formula, system, functional, remark, mean electrostatic potential at layer 2's atoms minus layer 1's (from the bottom) [mV], mean electrostatic potential at layer 3's atoms minus layer 2's (from the bottom) [mV], mean electrostatic potential at layer 4's atoms minus layer 3's (from the bottom) [mV], mean electrostatic potential at layer 5's atoms minus layer 4's (from the bottom) [mV]
5-layer stack of BN in Ab Bc Ab Ba Ac stacking, "site letters run upward through the stack, cations lowercase and anions uppercase", DFT-LDA, not checked against measurements, 157.6, -139.4, 0.1, 129.2